First-principles data

Formula & Space group & Theory & Result & expt. \\
\hline
delta-WC & - & DFT (r2SCAN) & density 15.61 g/cm³; cohesive energy 7.97 eV/atom; states at Fermi level 0.136 per eV per atom & density = 15.6 g/cm³ (hexagonal), cohesive energy = 376 kcal/mol \\
1T-ZrS2 & P-3m1 & r²SCAN+rVV10 & density 3.76 g/cm³; energy above competing phases -55 meV/atom; cohesive energy 5.84 eV/atom & density = 3.82 g/cm³ (hexagonal, theoretical density), cohesive energy = 5.98 eV per atom (heats of formation) \\